Calculated properties

crystal; space group; theory; V/N [A^3/atom]
C4MoSi3; P3m1; DFT (PBE); 11.1